Simulation summary

When rhombohedral ordered In₀.₂Ga₀.₄Al₀.₄As (#160) is calculated with optB86b-vdW, the hole mass (harmonic mean over directions) is 0.117 m_e.